Simulation summary

compound, system, functional, remark, change in zero-point energy from the adsorbed state to the transition state [eV], ZPE correction to ETS (referenced to separated reactants) [eV], zero-point vibrational energy correction to the adsorption energy before reaction [eV], "ΔE_ZPE for the reaction, from isolated reactants to isolated products [eV]"
amorphous SiO2 with 4.1×10¹⁴ F atoms/cm², "ligand transfer F* + HBr → Br* + HF, which hands Br to a top Si atom (originally bonded to 3 O and 1 F), surface area of 1.45 nm² per cell", r2SCAN+rVV10, "one patch of a glass that a learned potential made; the surface is metastable, as it has a lower form", -0.01, 0.02, 0.03, 0.03